Simulation summary

| compound | system | functional | remark | ΔE‡ from the separately adsorbed reactants [eV] |
|---|---|---|---|---|
| N(CH3)2_ads + CH3OH_ads → HN(CH3)2_ads + CH3O_ads over Mo(110) | - | RPBE//rev-vdW-DF2 | - | 0.40 |
| the reaction Ru(EtCp)2* + H* → Ru(EtCp)* + EtCpH* on Ru(0001) | EtCpH: 1-ethylcyclopentadiene | rev-vdW-DF2 | this method missed its lab check; the path may rise further; only an estimate, as no saddle converged | 1.51 |